PBEsol + transition-state theory with r2SCAN vibrations gives V_Zr at the Al/Zr-terminated L1_2 Zr3Al(100) surface (surface reconstructed within the as-cleaved cell, lowest-energy structure found) (remark: the same calculation in r2SCAN missed its lab check on pure metals' adatoms) a log10 D_defect (cm²/s) at 300 °C of -16.7, a log10 of the surface mass-transport diffusivity δD (cm³/s) at 100 °C, stoichiometric crystal of -52.4, a log10 of the surface mass-transport diffusivity δD (cm³/s) at 300 °C, stoichiometric crystal of -36.9 and a log10 of the surface mass-transport diffusivity δD (cm³/s) at 400 °C, stoichiometric crystal of -32.6.

PBEsol + transition-state theory with r2SCAN vibrations gives a missing Al atom in the fcc Al(331) surface (ideal, unreconstructed surface) (remark: the same calculation in r2SCAN missed its lab check on pure metals' adatoms) a log₁₀(D∥ / cm² s⁻¹) of the defect at 300 °C, parallel to [-110] of -7.3, a log10 surface mass diffusivity δD [cm³/s], [-110] direction, 100 °C of -20.4, a log10 surface mass diffusivity δD [cm³/s], [-110] direction, 300 °C of -16.7 and a log10 surface mass diffusivity δD [cm³/s], [-110] direction, 400 °C of -15.6.

RPBE + transition-state theory with r2SCAN vibrations predicts that the V(Al) defect in Al1 Zr1 in #63 (remark: the same calculation in r2SCAN missed its lab check on diffusion in compounds) has a log10(D_defect,c / cm² s⁻¹) at 300 °C of -10.6.

RPBE + transition-state theory with r2SCAN vibrations gives the Cu(i) defect in Al1 Cu3 in #59 (in the setting with a < b) (remark: the same calculation in r2SCAN missed its lab check on diffusion in compounds; the barrier is too low for transition-state theory) a log10 of the defect diffusion coefficient along the a axis in cm²/s at 300 °C of -2.9.

r2SCAN + transition-state theory with r2SCAN vibrations gives W on Si's site paired with one Si vacancy in W5Si3 in I4/mcm (remark: this method missed its lab check on diffusion in compounds; a lower path may exist) a lg D of the defect itself, ⊥ c, 300 °C, D in cm² s⁻¹ of -47.2.

PBEsol + transition-state theory with r2SCAN vibrations gives the Si adatom on Pt-terminated I4/mmm Pt2Si(101) (ideal cut, lowest-energy termination) (remark: the same calculation in r2SCAN missed its lab check on pure metals' adatoms; this ideal face wouldn't be stable in equilibrium) a log₁₀(D∥ / cm² s⁻¹) of the defect at 300 °C, parallel to [010] of -6.8, a log10 of the surface mass-transport diffusivity δD (cm³/s) at 100 °C along [010], stoichiometric crystal of -29.0, a log10 of the surface mass-transport diffusivity δD (cm³/s) at 300 °C along [010], stoichiometric crystal of -22.4 and a log10 of the surface mass-transport diffusivity δD (cm³/s) at 400 °C along [010], stoichiometric crystal of -20.6.

r2SCAN + transition-state theory with r2SCAN vibrations gives an adatom of hafnium on the D022-ordered Al3Hf(001) surface terminated by aluminum (surface reconstructed within the as-cleaved cell, lowest-energy structure found) (remark: this method missed its lab check on pure metals' adatoms; its lowest form is Hf on Al's site plus Al adatom; uses lower magnetic states in which it wasn't relaxed) a log10 D_defect (cm²/s) at 300 °C of -24.7, a log10 of the surface mass-transport diffusivity δD (cm³/s) at 100 °C, stoichiometric crystal of -53.6, a log10 of the surface mass-transport diffusivity δD (cm³/s) at 300 °C, stoichiometric crystal of -38.5 and a log10 of the surface mass-transport diffusivity δD (cm³/s) at 400 °C, stoichiometric crystal of -34.4.

r2SCAN + transition-state theory with r2SCAN vibrations predicts that complex of one Ta atom on an Si site and one Si vacancy in Si2 Ta1 in #180 (remark: this method missed its lab check on diffusion in compounds) has a log10(D_defect,c / cm² s⁻¹) at 300 °C of -16.9.

r2SCAN + transition-state theory with r2SCAN vibrations gives the Ru adatom on Si-terminated CsCl-type RuSi(111) (ideal cut, lowest-energy termination) (remark: this method missed its lab check on pure metals' adatoms; this ideal face wouldn't be stable in equilibrium) a log10 D_defect (cm²/s) at 300 °C of -20.2, a log10 of the surface mass-transport diffusivity δD (cm³/s) at 100 °C, stoichiometric crystal of -54.6, a log10 of the surface mass-transport diffusivity δD (cm³/s) at 300 °C, stoichiometric crystal of -39.1 and a log10 of the surface mass-transport diffusivity δD (cm³/s) at 400 °C, stoichiometric crystal of -34.7.

RPBE + transition-state theory with r2SCAN vibrations gives the v(Si) defect in Si2 V1 in #180 (remark: the same calculation in r2SCAN missed its lab check on diffusion in compounds) a lg D of the defect itself, ⊥ c, 300 °C, D in cm² s⁻¹ of -7.3.

PBEsol + transition-state theory with r2SCAN vibrations gives the Al-site vacancy at the Al2Ca(100) surface (C15, Ca-terminated) (bulk-truncated surface, most stable termination) (remark: the same calculation in r2SCAN missed its lab check on pure metals' adatoms; its lowest form is Ca vacancy plus Ca on Al's site; this ideal face wouldn't be stable in equilibrium) a log₁₀ defect diffusivity (cm²/s) at 300 °C along the slower of two perpendicular in-plane axes of -16.6, a log10 of the surface mass-transport diffusion coefficient times surface layer thickness (δD_s, cm³/s) at 100 °C, slower of two perpendicular in-plane axes, stoichiometric crystal of -37.7, a log10 of the surface mass-transport diffusion coefficient times surface layer thickness (δD_s, cm³/s) at 300 °C, slower of two perpendicular in-plane axes, stoichiometric crystal of -27.8 and a log10 of the surface mass-transport diffusion coefficient times surface layer thickness (δD_s, cm³/s) at 400 °C, slower of two perpendicular in-plane axes, stoichiometric crystal of -25.1.

RPBE + transition-state theory with r2SCAN vibrations predicts that an adatom of aluminum on Al3Sc(111) (AuCu3 structure type) with both Al and Sc in the top layer (ideal, unreconstructed surface) (remark: the same calculation in r2SCAN missed its lab check on pure metals' adatoms) has a log10 D_defect (cm²/s) at 300 °C of -8.7, a log10 of the surface mass-transport diffusivity δD (cm³/s) at 100 °C, stoichiometric crystal of -24.8, a log10 of the surface mass-transport diffusivity δD (cm³/s) at 300 °C, stoichiometric crystal of -19.9 and a log10 of the surface mass-transport diffusivity δD (cm³/s) at 400 °C, stoichiometric crystal of -18.5.

PBEsol + transition-state theory with r2SCAN vibrations gives the Cu(i) defect in Al3 Cu2 in #164 (remark: the same calculation in r2SCAN missed its lab check on diffusion in compounds) a lg D of the defect itself, ⊥ c, 300 °C, D in cm² s⁻¹ of -11.5.

r2SCAN + transition-state theory with r2SCAN vibrations gives an atomic vacancy on the (10-11)-oriented surface of HCP ruthenium (bulk-truncated surface, most stable termination) (remark: this method missed its lab check on pure metals' adatoms; may include the magnetism of the slab's underside; uses lower magnetic states in which it wasn't relaxed) a log10 of the defect diffusivity perpendicular to [010] in cm²/s at 300 °C of -13.3, a log10 of the surface diffusivity δD_s perpendicular to [010] in cm³/s at 100 °C of -44.0, a log10 of the surface diffusivity δD_s perpendicular to [010] in cm³/s at 300 °C of -31.5 and a log10 of the surface diffusivity δD_s perpendicular to [010] in cm³/s at 400 °C of -28.1.

RPBE + transition-state theory with r2SCAN vibrations gives complex of one Rh atom on an Si site and one Si vacancy in Rh1 Si1 in #198 (remark: the same calculation in r2SCAN missed its lab check on diffusion in compounds) a log10(D_defect / cm² s⁻¹) at 300 °C of -10.6.

PBEsol + transition-state theory with r2SCAN vibrations predicts that complex of one Si atom on an Mo site and one Mo vacancy in Mo5 Si3 in #140 (remark: the same calculation in r2SCAN missed its lab check on diffusion in compounds; a lower path may exist) has a lg D of the defect itself, ⊥ c, 300 °C, D in cm² s⁻¹ of -36.0.

RPBE + transition-state theory with r2SCAN vibrations gives the Al(i) defect in Al6 Re1 in #63 (remark: the same calculation in r2SCAN missed its lab check on diffusion in compounds) a log10(D_defect,c / cm² s⁻¹) at 300 °C of -4.9.

PBEsol + transition-state theory with r2SCAN vibrations predicts that the V(Mo) defect in Mo in #229 (remark: the same calculation in r2SCAN missed its lab check on diffusion in compounds, but not in pure metals) has a log10(D_defect / cm² s⁻¹) at 300 °C of -12.8.

r2SCAN + transition-state theory with r2SCAN vibrations gives an adatom of aluminum on Al3Lu(111) (AuCu3 structure type) with both Al and Lu in the top layer (ideal, unreconstructed surface) (remark: this method missed its lab check on pure metals' adatoms; this ideal face wouldn't be stable in equilibrium) a log10 D_defect (cm²/s) at 300 °C of -8.1.

RPBE + transition-state theory with r2SCAN vibrations predicts that complex of one Ca atom on an Al site and one Al vacancy in Al4 Ca1 in #139 (remark: the same calculation in r2SCAN missed its lab check on diffusion in compounds) has a lg D of the defect itself, ⊥ c, 300 °C, D in cm² s⁻¹ of -13.0.

r2SCAN + transition-state theory with r2SCAN vibrations predicts that the Ir-site vacancy at the Si-terminated surface of the MnP-type IrSi(011) slab (bulk-truncated surface, most stable termination) (remark: this method missed its lab check on pure metals' adatoms; the perfect crystal would probably distort at 0 K; a lower path may exist; the crystal distorts easily, so it may depend on the cell) has a log₁₀(D∥ / cm² s⁻¹) of the defect at 300 °C, parallel to [100] of -18.7.

PBEsol + transition-state theory with r2SCAN vibrations gives the V(Li) defect in Al3 Li1 in #221 (remark: the same calculation in r2SCAN missed its lab check on diffusion in compounds; a lower path may exist) a log10(D_defect / cm² s⁻¹) at 300 °C of -10.8.

r2SCAN + transition-state theory with r2SCAN vibrations predicts that the Si(i) defect in Si1 Ta2 in #140 (remark: this method missed its lab check on diffusion in compounds) has a log10(D_defect,c / cm² s⁻¹) at 300 °C of -11.1.

r2SCAN + transition-state theory with r2SCAN vibrations predicts that Si vacancy in TiSi in Pnma (remark: this method missed its lab check on diffusion in compounds; uses lower magnetic states in which it wasn't relaxed) has a log10(D_defect,c / cm² s⁻¹) at 300 °C of -26.5.

RPBE + transition-state theory with r2SCAN vibrations predicts that the V(Ni) defect in Al1 Ni1 in #221 (remark: the same calculation in r2SCAN missed its lab check on diffusion in compounds) has a log10(D_defect / cm² s⁻¹) at 300 °C of -21.3.

r2SCAN + transition-state theory with r2SCAN vibrations gives the Si adatom on Si-terminated C54 TiSi2(111) (ideal cut, with a the shortest axis and c the longest) (remark: this method missed its lab check on pure metals' adatoms; another, rearranged cut of this plane is lower; the path runs obliquely to this direction) a log₁₀(D∥ / cm² s⁻¹) of the defect at 300 °C, parallel to [-110] of -8.2, a log10 of the surface mass-transport diffusivity δD (cm³/s) at 100 °C along [-110], stoichiometric crystal of -24.5, a log10 of the surface mass-transport diffusivity δD (cm³/s) at 300 °C along [-110], stoichiometric crystal of -19.3 and a log10 of the surface mass-transport diffusivity δD (cm³/s) at 400 °C along [-110], stoichiometric crystal of -17.9.

RPBE + transition-state theory with r2SCAN vibrations gives the Pt(i) defect in Al1 Pt1 in #198 (remark: the same calculation in r2SCAN missed its lab check on diffusion in compounds) a log10(D_defect / cm² s⁻¹) at 300 °C of -10.0.

PBEsol + transition-state theory with r2SCAN vibrations gives the vacancy left by removing one Y atom from the Y-terminated (010) surface of CrB-type YSi (bulk-truncated surface, most stable termination) (remark: the same calculation in r2SCAN missed its lab check on pure metals' adatoms; this ideal face wouldn't be stable in equilibrium) a log₁₀(D∥ / cm² s⁻¹) of the defect at 300 °C, parallel to [001] of -26.1, a log10 of the surface mass-transport diffusivity δD (cm³/s) at 100 °C along [001], stoichiometric crystal of -57.3, a log10 of the surface mass-transport diffusivity δD (cm³/s) at 300 °C along [001], stoichiometric crystal of -40.5 and a log10 of the surface mass-transport diffusivity δD (cm³/s) at 400 °C along [001], stoichiometric crystal of -35.9.

RPBE + transition-state theory with r2SCAN vibrations gives a missing Cu atom in the fcc Cu(210) surface (ideal, unreconstructed surface) (remark: the same calculation in r2SCAN missed its lab check on pure metals' adatoms; this ideal face wouldn't be stable in equilibrium) a log10 of the defect diffusivity perpendicular to [001] in cm²/s at 300 °C of -7.1.

PBEsol + transition-state theory with r2SCAN vibrations gives complex of one Si atom on an Hf site and one Hf vacancy in Hf1 Si2 in #63 (remark: the same calculation in r2SCAN missed its lab check on diffusion in compounds; a lower path may exist) a log10 of the defect diffusion coefficient along the a axis in cm²/s at 300 °C of -33.5.

PBEsol + transition-state theory with r2SCAN vibrations gives the Al adatom on Al-terminated CsCl-type RhAl(210) (ideal cut, lowest-energy termination) (remark: the same calculation in r2SCAN missed its lab check on pure metals' adatoms) a log10 of the defect diffusivity perpendicular to [001] in cm²/s at 300 °C of -11.1, a log10(δD_s / cm³ s⁻¹) at 100 °C across [001], stoichiometric crystal of -41.7, a log10(δD_s / cm³ s⁻¹) at 300 °C across [001], stoichiometric crystal of -30.2 and a log10(δD_s / cm³ s⁻¹) at 400 °C across [001], stoichiometric crystal of -27.0.

r2SCAN + transition-state theory with r2SCAN vibrations gives the Si-site vacancy at the Ca-terminated surface of the CrB-type CaSi(010) slab (bulk-truncated surface, most stable termination) (remark: this method missed its lab check on pure metals' adatoms; uses lower magnetic states in which it wasn't relaxed) a log₁₀(D∥ / cm² s⁻¹) of the defect at 300 °C, parallel to [001] of -19.5, a log10 of the surface mass-transport diffusivity δD (cm³/s) at 100 °C along [001], stoichiometric crystal of -50.7, a log10 of the surface mass-transport diffusivity δD (cm³/s) at 300 °C along [001], stoichiometric crystal of -36.1 and a log10 of the surface mass-transport diffusivity δD (cm³/s) at 400 °C along [001], stoichiometric crystal of -32.0.